Simulation summary

Si-rich a-SiN:H with 13 at.% H (Si52N56H16 model), one Ar atom, lowest-energy interstitial site of one cell, centre 2.39 Å from the nearest pristine host atom, shortest contact with the host Ar···H 2.58 Å / PBE0-D3(BJ) on r²SCAN+rVV10 geometries (remark: not checked against measurements; the glass is a bond-switching model) / solution energy (relative to the free gas, negative if bound): -0.09 eV
scission of surface-bound COH into surface-bound OH and a carbon adatom on the Al termination of NiAl(100) / harmonic transition-state theory on RPBE//rev-vdW-DF2 (remark: the saddle has no imaginary mode on a rigid slab) / log10(kf/s⁻¹) at 200 °C: 4.9 / log10(kf/s⁻¹) at 300 °C: 6.1 / log10(kf/s⁻¹) at 400 °C: 7.0 / base-10 logarithm of the per-site reverse rate constant in s⁻¹ at 300 °C and unit coverages: -13.2
amorphous InZnO_x (In/Zn = 1/1), O atom (bonded to 1 In and 3 Zn; 3.52 Å from the defect) at interstitial H (charge -1; as a hydroxyl; nearest metals Zn at 2.5 Å, Zn at 2.7 Å, In at 2.8 Å, In at 2.8 Å and In at 3.0 Å) / r²SCAN (remark: such values missed their lab check; a learned potential made the glass; it may ionize in a larger cell; metals trap two of the electrons, and in HSE06 such forms are almost never as stable as charge +1) / nuclear quadrupole coupling constant C_Q of ¹⁷O: -3.32 MHz / EFG tensor asymmetry: 0.84
hydroxylated m-HfO2 (-111) bearing 2.3 on-top and 2.3 bridge-bonded OH/nm², after replacement of OH by Cl at 3.1/nm², one impact of a neutral 50 eV Ar atom, normal incidence, aimed 0.1 Å from the highest Hf atom, on a line passing 1.87 Å from O at the top and 0.10 Å from Hf 1.0 Å below the top, slab at 0 K, depth measured below the host's highest atom, negative above it / r²SCAN molecular dynamics (remark: the pseudopotentials make the closest collision's repulsion too high; one trajectory, not a mean) / distance between the projectile and the closest atom at time 0.8 fs: 3.66 Å / distance between the projectile and the closest atom at time 5 fs: 3.17 Å / distance between the projectile and the closest atom at time 9.2 fs: 2.74 Å / distance between the projectile and the closest atom at time 13.4 fs: 2.41 Å / distance between the projectile and the closest atom at time 17.7 fs: 2.04 Å / distance between the projectile and the closest atom at time 23.6 fs: 1.39 Å
WOCl4* → WCl4* + O* on the Si-terminated tetragonal WSi2(112) surface with 3.2 N(CH3)2/nm² preadsorbed, A = 1.24 nm² / harmonic transition-state theory on RPBE//rev-vdW-DF2 (remark: the barrier may be far too high, as the path may not begin at the reactant's lowest pose; the surface itself rearranges; the path may rise further; any barrier to entering the layer is left out; only an estimate, as no saddle converged; may be too fast, as any rise to the separated fragments isn't counted) / log10 of the unblocked reaction probability per gas-surface encounter at 300 °C (no blocking by the layer): -16.3
bare Co(0001) surface, reaction OH* → O* + H* (ligand's decomposition on a metal; following H2O → OH* + H), surface supercell of 0.84 nm² / r²SCAN+rVV10 / R(O-H) in the transition-state geometry, bond broken: 1.35 Å / νi(TS), lower bound: 1264 cm^-1
clean Ta-terminated θ-TaN(0001), ordered monolayer of the thiol C4H10S (R-SH → RS* + ½ H2, R = butyl), Γ = 5.38 molecules nm⁻², 2/cell / rev-vdW-DF2 (remark: this kind of calculation missed its lab check; such tilts were far too large) / average angle between the molecular tails and the surface normal: 25.5 deg
the reaction CH3CH(CH2)CH3* → CH3C(CH2)CH3* + H* on Al-terminated θ-CuAl2(001) precovered with 8.2 N per nm², 1.46 nm² cell / optB88-vdW//rev-vdW-DF2 (remark: not checked against measurements; the surface itself rearranges; the layer rearranges into a higher form than its reference, and a lower one may exist; the layer rearranges into a lower form than its reference; the layer has a lower arrangement that the search missed; the search may have missed a lower arrangement of the layer; may include a further rebuilding of the surface) / reaction energy for separately adsorbed reactants and products: -0.28 eV
amorphous GaZnO_x (Ga/Zn = 1/5), O atom (of a hydroxyl; neighbours Ga at 1.93 Å (which has 4 O), Zn at 2.13 Å (4 O), Zn at 2.19 Å (4 O); H at 0.993 Å; 0.99 Å from the defect) at interstitial H (charge +1; as a hydroxyl; nearest metals Zn at 2.4 Å, Ga at 2.5 Å, Zn at 2.6 Å, Ga at 2.6 Å and Zn at 2.8 Å) / r²SCAN (remark: not checked against measurements; a learned potential made the glass; without the cell's charged background, about 0.2 eV higher per unit of positive charge; with the core hole its sign may differ) / initial-state O 1s core-level binding energy shift relative to the O average in the defect-free film: 1.54 eV / initial-state O 1s core-level binding energy shift relative to the same atom in the defect-free structure: 1.82 eV
adsorption system of MoF6 on hydroxylated In2O3(111) (bixbyite), 3.4 bridging OH nm^-2, molecularly adsorbed at 0.56 per nm² / ωB97M-V//r²SCAN+rVV10 (remark: not checked against measurements; at best metastable, as a reacted form is lower in r2SCAN+rVV10; a bond of the surface opens) / electronic adsorption energy ΔE_ads, exothermic negative: -2.18 eV
tetragonal P4mm PbTiO3(001) slab between two VN(001) contacts held at the same potential, 16 cation planes thick, ending in TiO2 below and PbO above, rock-salt VN strained to fit the film, abrupt single-domain model, polarized away from the top interface / PBEsol on r²SCAN+rVV10 geometries (remark: the same calculation in HSE06 missed its lab check; the electrode is strained by up to 5.3%; sensitive to the k-mesh; carriers spilled into the film in r2SCAN+rVV10, so barriers and fields reflect a pinned band edge, not the interface) / electron barrier height for polarization directed away from the interface: -0.18 eV / electron Schottky barrier height with polarization pointing toward the interface: -0.26 eV / Φp (P pointing away from the interface): 1.84 eV / p-type SBH (polarization into the interface): 1.93 eV
the reactant complex of the gas-phase protolysis AlH(CH3)2 + PH3 → Al(CH3)2(PH2) + H2, singlet / ωB97M-V//ωB97X-D3(BJ) (remark: not checked against measurements) / relative enthalpy ΔH at 298 K (isolated reactants taken as zero): -42.0 kJ/mol
non-crystalline GeO2, one H2 molecule, at one cell's bottleneck, in a ring of 9 Ge and 9 O atoms, centred 2.29 Å from the nearest atom of the undisturbed glass, closest contact H to O 2.42 Å / r²SCAN on r²SCAN+rVV10 geometries (remark: not checked against measurements; a learned potential made the glass; the top is approximate, as no saddle converged) / permeation barrier (highest point on the lowest-barrier path through the glass, relative to the free gas): 0.30 eV / diffusion barrier (highest point on the lowest-barrier path through the glass, relative to the lowest-energy site): 0.35 eV
unmodified ZrO2(001) in the monoclinic phase, ordered monolayer of the alcohol C8H18O (R-OH → RO* + H*, R = octyl, H* on a surface anion), Γ = 3.73 molecules nm⁻², 1/cell / BEEF-vdW on rev-vdW-DF2 geometries (remark: this kind of calculation missed its lab check; such changes were mostly too negative; the surface may rebuild to a lower form) / Φ_coated − Φ_uncoated (step in E_vac at zero band bending): -1.10 eV
acidic Si–O hydrolysis (cluster: Si(OH)F2-OSi(OH)3, model for: SiO2, etchant: aq. H3O⁺), 3 extra explicit H2O, [etchant] = 1 M, associative pathway / ωB97M-V/C-PCM//B3LYP-D4 (remark: this method missed its lab check; in ωB97M-V/SMD it lies below a neighboring minimum, so is no barrier from that side; probably too high, as the hydronium must stay beside the bond) / ΔG‡ for H transfer via TS3 measured from the separated reactants at 25 °C: 78.6 kJ/mol
alpha-quartz SiO2 (P3221), B on Si's site next to Mg on Si's site, charge -1, atom: O with 1 O at 1.57 Å, 1 Si at 1.82 Å and 1 Mg at 1.92 Å, part of the defect / r²SCAN / ground-state partial charge on oxygen from Bader analysis: -0.81 e / shift in the QTAIM atomic charge of O from its value in the defect-free crystal: 0.81 e